r2SCAN predicts that molybdenum at the Σ9 (221)[1-10] symmetric tilt grain boundary in fcc copper (most stable site, solute coverage of 1 atom per 0.77 nm²) has a nearest Cu neighbour distance from the Mo solute of 2.43 angstrom, a Bader partial charge of the Mo impurity atom of 0.63 e, a Hirshfeld magnetic moment of the molybdenum solute of 0.67 μ_B and a molybdenum solute atomic volume from Voronoi analysis of 13.5 Å³.